Calculated properties

r²SCAN run on Cd8S2O3SeTe2 (Pmm2) (remark: doubtful: the cell and its end members may not have kept one structure) finished: mixing energy relative to Cd₈S₅SeTe₂ and Cd₈O₅SeTe₂ in the Pmm2 structure = 39.77 meV/atom